Calculations on Zn on Ga's site next to Zn on Ga's site in zinc-blende GaP [F-43m] (charge -1, spin 1/2, about C2v symmetry, nucleus: P with 3 Ga at 2.34 to 2.36 Å and 1 Zn at 2.39 Å, 3.82 Å from the atom with the most spin, mean of 2 alike) with HSE06 (remark: probably depends on the cell's size; the isotropic part lacks core polarization) yield an isotropic component of the phosphorus-31 hyperfine tensor of 55.6 MHz and a b(³¹P) (A∥ = a + 2b) of 37.8 MHz.